Computed values

crystal & symmetry & case & method & remark & result \\
\hline
NbO$_{6}$SnSr$_{2}$ & I4/m, No. 87 & - & HSE06 & without LO-TO splitting & maximum zone-center phonon frequency (no LO-TO splitting) 600 cm^-1 \\
Ru$_{2}$VZn & Fm$\bar{3}$m, No. 225 & at 10 GPa & HISS+SOC & - & lowest ω$_{opt}$(Γ) (< 0 if imaginary) 195.9 cm^-1 \\
Bi$_{3}$Fe$_{2}$Pd$_{2}$SbZr$_{4}$ & C2, No. 5 & on the lattice of Zr4Fe2Ni2Bi3Sb & PET-OMat-S (machine-learned potential) & - & lowest ω$_{opt}$(Γ) (< 0 if imaginary) 85.44 cm^-1 \\
HgSe$_{4}$TeZn$_{4}$ & Imm2, No. 44 & - & PET-MAD-S 1.6 (machine-learned potential) & - & E$_{form}$ -0.69 eV atom⁻¹ \\
NNb$_{2}$Ti & P4/nmm, No. 129 & on the lattice of HfNb2N & HSE12s & - & calculated energy band gap 0.00 eV \\
F & R$\bar{3}$m, No. 166 & at 4.5 GPa & BLYP+D3 & without LO-TO splitting & maximum zone-center phonon frequency (no LO-TO splitting) 905 cm^-1 \\
Sr4Ta2O9 & P63/m & on the lattice of Ca4Ta2O9 & PBEsol & - & calculated smallest direct gap 4.527 eV \\
ordered Sr$_{0.5}$Ca$_{0.5}$S & P4/mmm, No. 123 & +3% biaxial strain in the (001) plane & PBEsol & - & atomic volume 25.8 Å³/atom \\
B19 TiPd & Pmma & +2.25% shear strain between [001] and [100] & LDA & - & calculated energy band gap 0.00 eV \\
In4BSb5 & R3m & - & TASK & - & DOS within ~0.2 eV of E$_{F}$ 0.062 states/eV per atom \\
AsKS$_{2}$ & P$\bar{3}$m1, No. 164 & - & PET-OMAD-S+D3(BJ) (machine-learned potential) & without LO-TO splitting & maximum zone-center phonon frequency (no LO-TO splitting) 287 cm^-1 \\
AuBa$_{2}$N & R$\bar{3}$m, No. 166 & - & MS2 & doubtful: it includes the strain energy of another functional's geometry & E$_{form}$ -0.52 eV atom⁻¹ \\
CaLuSe$_{2}$ & R$\bar{3}$m, No. 166 & - & PBEsol & - & electron-phonon resistivity at 300 K 22.4 μΩ-cm \\
Cd$_{2}$S$_{2}$TeZn & Cm, No. 8 & - & HSE06 & - & density 5.064 g/cc; nearest-neighbor distance averaged over all atoms 2.481 Å; mean Zn–neighbor distance (4 nearest neighbors) 2.465 Å; mean Cd–neighbor distance (4 nearest neighbors) 2.649 Å \\
Pd$_{2}$Si$_{3}$ & P6$_{3}$/mmc, No. 194 & - & rMS-RPBEl & - & atomic volume 15.7 Å³/atom \\
ordered Hf$_{0.5}$Zr$_{0.5}$Al & Amm2, No. 38 & - & LDA & - & calculated energy band gap 0.00 eV \\